Calculated properties

Ba2NiMoSe6 in Fm-3m; AM05; mean density of states in a window of roughly ±0.2 eV centred on E_F: 0.874 states/eV per atom; spin polarization P close to the Fermi level: 15.84 %; largest local magnetic moment (spin contribution): 0.515 Bohr magnetons
InGa2Sb2As in P3m1; GGA-PBE; mean density of states in a window of roughly ±0.2 eV centred on E_F: 0.074 states/eV per atom
VWMoSi6 in Fmm2, applied [100]–[010] shear of +4.5%; GGA-PBE; mean density of states in a window of roughly ±0.2 eV centred on E_F: 0.340 states/eV per atom; E(ε) − E(0): 16.95 meV/atom; shear stress σ_s: 8.992 GPa
Cu2ScN2I in I-4m2; GGA-PBEsol; mean density of states in a window of roughly ±0.2 eV centred on E_F: 0.323 states/eV per atom